{"formula": "tetragonal Ba₂Au₄GaGe₃", "sg": "P4̄m2, #115", "xc": "DFT-r2SCAN", "remark": "metallic, and in good metals electrons carry most of the heat", "bulk-to-shear modulus ratio": 2.36, "speed of sound (longitudinal) [km/s]": 3.42, "transverse sound velocity [km/s]": 1.78, "Debye sound velocity v_D [km/s]": 1.99, "θ_Debye [K]": 209, "amorphous limit of the lattice thermal conductivity [W m-1 K-1]": 0.48}
{"formula": "tetragonal NbGaAl₂", "sg": "I4̄m2, #119", "xc": "DFT-r2SCAN", "remark": "metallic, and in good metals electrons carry most of the heat", "bulk-to-shear modulus ratio": 1.24, "speed of sound (longitudinal) [km/s]": 7.02, "transverse sound velocity [km/s]": 4.38, "Debye sound velocity v_D [km/s]": 4.82, "θ_Debye [K]": 575, "amorphous limit of the lattice thermal conductivity [W m-1 K-1]": 1.4}
{"formula": "Gd3(BO3)S3", "sg": "P-1", "xc": "DFT-r2SCAN", "bulk-to-shear modulus ratio": 2.05, "speed of sound (longitudinal) [km/s]": 5.14, "transverse sound velocity [km/s]": 2.79, "Debye sound velocity v_D [km/s]": 3.12, "θ_Debye [K]": 361, "amorphous limit of the lattice thermal conductivity [W m-1 K-1]": 0.91}
{"formula": "tetragonal Fe₅CoSi₂", "sg": "P4̄m2, #115", "xc": "DFT-r2SCAN", "remark": "metallic, and in good metals electrons carry most of the heat", "bulk-to-shear modulus ratio": 2.26, "speed of sound (longitudinal) [km/s]": 6.33, "transverse sound velocity [km/s]": 3.34, "Debye sound velocity v_D [km/s]": 3.73, "θ_Debye [K]": 499, "amorphous limit of the lattice thermal conductivity [W m-1 K-1]": 1.5}